Simulation summary

cyclo[C(CHCH3)CHCHCHCH]* on Mo(110) was studied in detailed balance with unit sticking on r2SCAN+rVV10//rev-vdW-DF2 (remark: the same calculation in rev-vdW-DF2 missed its lab check on binding energies), where its base-10 logarithm of the desorption rate constant in s⁻¹ at 200 °C equals -25.3, its base-10 logarithm of the desorption rate constant in s⁻¹ at 300 °C equals -17.6 and its base-10 logarithm of the desorption rate constant in s⁻¹ at 400 °C equals -12.3. Within RPBE//rev-vdW-DF2, Al(EtCp)I adsorbed on Al/Co-terminated CoAl(110) (remark: the same calculation in rev-vdW-DF2 missed its lab check) is found to have an energy of formation from Al(s), CH4(g), HI(g) and H2(g) of 5.77 eV.